DFT results

r2SCAN predicts that C at the Σ11 (332)[1-10] symmetric tilt grain boundary in bcc W (interstitial, 4.25 solute atoms per nm²) has a d_min(C-W) of 2.10 Å, a Bader partial charge on the C solute of -1.68 e and a grain boundary expansion relative to the clean boundary, measured along the boundary normal of 0.17 Å.